DFT results

formula, space group, theory, density of electronic states at εF [per eV per atom]
tetragonal In2LaGe, P4/mmm, DFT (r2SCAN), 0.43
orthorhombic PtY3O, Cmcm, DFT (r2SCAN), 0.67
Ti5TaIn2, I4/mmm, DFT (r2SCAN), 0.70
tetragonal AuCu12Pt3, P4/mmm, DFT (r2SCAN), 0.29
trigonal Rh2NiSr3O9, P-3m1, r²SCAN+U, 0.29
orthorhombic PtSr2Ge3, Fmmm, DFT (r2SCAN), 0.33
rhombohedral Ga2Pt7Sr3, R-3m, DFT (r2SCAN), 0.36
monoclinic MoTa4S10, Cm, r²SCAN+rVV10, 0.23
hexagonal In2AuMg6, P-62m, DFT (r2SCAN), 0.37
hexagonal Ru3Sc3AsP2, P-62m, DFT (r2SCAN), 0.33
tetragonal In2AuHf, P4/mmm, DFT (r2SCAN), 0.37
monoclinic Ti3Te, P21/m, DFT (r2SCAN), 0.63
monoclinic Ni4GeB, C2/c, DFT (r2SCAN), 0.53
tetragonal IrMn2Si, I-4m2, DFT (r2SCAN), 0.46
monoclinic CuNi6Zr2, C2/m, DFT (r2SCAN), 0.69
Ba2Cu2As3, Cmcm, r²SCAN+rVV10, 0.23
tetragonal AlAu5Mg, P4/mmm, DFT (r2SCAN), 0.29
orthorhombic GaMgLa, Pnma, DFT (r2SCAN), 0.24
monoclinic GaIr2Mg3Ca2, Cm, DFT (r2SCAN), 0.50
hexagonal AlRe3Y2, P63/mmc, DFT (r2SCAN), 0.59
orthorhombic Au7Pd2Mg2, Immm, DFT (r2SCAN), 0.25
hexagonal SnZr5Sb3, P63/mcm, DFT (r2SCAN), 0.66
orthorhombic GaFeMn, Pnma, DFT (r2SCAN), 0.40
cubic Rh4LuYb, F-43m, DFT (r2SCAN), 1.40